Task: estimate the HSE06 (relaxed in HSE06) result for nitrogen incorporated in place of oxygen in the amorphous InGaZnO4 network (relative to half a molecule each of N2 and O2, electron chemical potential at the CBM, O site with original nearest neighbours Ga at 1.85, 1.86 Å and Zn at 2.11 Å) (remark: a learned potential made the glass; not checked against measurements, and a related check on crystals missed; one site in one model).
Answer: energy required to form the defect in charge state 0 4.55 eV and energy required to form the defect in charge state -1 3.65 eV

Task: estimate the rev-vdW-DF2//r2SCAN+rVV10 result for the removal of one surface atom as H2O(g) on initially bare α-quartz SiO2(0001), closed by siloxane bridges, after adsorbing 1.4 HCl per nm² (1.44 nm² cell) (remark: not checked against measurements; a rebuilt layer, which a real surface needn't reach; an upper bound).
Answer: removal energy of the most easily removed site found, with surface species providing any ligands 4.74 eV